Computed values

## tetragonal SrTiO3 (I4/mcm), Au on Ti's site, charge 0, spin 1/2, about C1 symmetry, nucleus: Ti with 6 O at 1.83 to 2.02 Å, 3.95 Å from the atom with the most spin
PBEsol on HSE06 geometries results
remark: hardly checked against measurements for such a metal; this charge is never the stable one; some of the distortion may be the host's own
isotropic ⁴⁷Ti hyperfine coupling a: -11.5 MHz
axial ⁴⁷Ti hyperfine coupling b (A∥ = a + 2b): -2.52 MHz

## wurtzite AlN (P63mc), Hf on Al's site next to Ti on Al's site, charge +1, spin 1/2, about Cs symmetry, nucleus: Ti with 4 N at 1.94 to 2.08 Å, part of the defect and with the most spin
r2SCAN on HSE06 geometries results
remark: transition-metal guests' couplings missed their lab check; much of the isotropic part may be the PAW potential's error; the orbital term is left out, and may be large; in a test radical the isotropic part was over 25% off the all-electron value
isotropic ⁴⁷Ti hyperfine coupling a: 21.7 MHz

## rutile TiO2 (P42/mnm), Al on Ti's site next to F on O's site, charge +1, spin 1/2, about C1 symmetry, nucleus: Ti with 6 O at 1.86 to 2.16 Å, 2.16 Å from the atom with the most spin
PBEsol on HSE06 geometries results
isotropic ⁴⁷Ti hyperfine coupling a: 1.94 MHz
axial ⁴⁷Ti hyperfine coupling b (A∥ = a + 2b): -0.16 MHz
quadrupole coupling eQVzz/h of ⁴⁷Ti: -13.7 MHz
net spin on the atom (in its Voronoi cell): -0.019 electrons

## MgO (Fm-3m), F on O's site next to Ti on Mg's site, charge +1, spin 1, about C4v symmetry, nucleus: Ti with 5 O at 2.13 to 2.16 Å and 1 F at 2.24 Å, part of the defect and with the most spin
r2SCAN on HSE06 geometries results
remark: transition-metal guests' couplings missed their lab check; much of the isotropic part may be the PAW potential's error; the orbital term is left out, and may be large; in a test radical the isotropic part was over 25% off the all-electron value
isotropic ⁴⁷Ti hyperfine coupling a: 25.1 MHz

## 4H-SiC (P6_3mc), Ti–P complex (Ti_Si–P_C), 4H polytype, charge 0, spin 1/2, on the quasi-cubic site of C and the quasi-cubic site of Si, about Cs symmetry, nucleus: Ti with 4 C at 1.97 to 2.40 Å, 1 P at 2.36 Å and 1 Si at 2.63 Å, part of the defect and with the most spin
PBEsol on HSE06 geometries results
remark: transition-metal guests' couplings missed their lab check; not fully relaxed; much of the isotropic part may be the PAW potential's error; the orbital term is left out, and may be large
isotropic ⁴⁷Ti hyperfine coupling a: 17.8 MHz

## HfSiO4 (I41/amd), Ti on Hf's site next to a vacancy of Hf, charge -1, spin 1/2, about C1 symmetry, nucleus: Ti with 7 O at 1.81 to 2.15 Å, part of the defect, 4.0 Å from the atom with the most spin
DD-PBE0 on HSE06 geometries results
remark: transition-metal guests' couplings missed their lab check; this charge is never the stable one
isotropic ⁴⁷Ti hyperfine coupling a: -0.01 MHz
axial ⁴⁷Ti hyperfine coupling b (A∥ = a + 2b): -0.06 MHz